Computed values

- 3C-carborundum in #216, (Al_Si + Vac_Si) complex: r2SCAN (remark: Al_Si–v_Si(0) can rearrange into a lower defect; Al_Si–v_Si(-1) can rearrange into a lower defect; Al_Si–v_Si can rearrange into a lower defect) transition level above valence band (0/-1) 0.41 eV